* AgCuAl2S4 (I-42m): PET-MAD-S 1.6 (machine-learned potential) lowest optical phonon at the zone centre (negative if imaginary) 69.58 cm⁻¹
* Zr₅Zn₂Al (I4/mmm): HSE06 lowest optical phonon at the zone centre (negative if imaginary) 106.4 cm⁻¹
* Cd₂LaPt (Cmcm): PBEsol lowest optical phonon at the zone centre (negative if imaginary) 59.59 cm⁻¹
* tungsten disulfide (WS₂), two-dimensional structure: LDA lowest optical phonon at the zone centre (negative if imaginary) 299.8 cm⁻¹
* Ag₂UO₄ (I4/mmm): PBEsol lowest optical phonon at the zone centre (negative if imaginary) 36.53 cm⁻¹
* Zr₂PdAu₃Al₂ (P3m1): MACE-MPA-0 (machine-learned potential) lowest optical phonon at the zone centre (negative if imaginary) 54.94 cm⁻¹
* diphosphorus trisulfide (P₂S₃) (Pnma): PET-OMat-S+D3(BJ) (machine-learned potential) lowest optical phonon at the zone centre (negative if imaginary) -65.10 cm⁻¹
* hcp magnesium (P6₃/mmc), biaxially strained by +1% in the (0001) plane: LDA (remark: doubtful: the k-mesh, or the interpolation on it, may be too coarse) lowest optical phonon at the zone centre (negative if imaginary) 130.7 cm⁻¹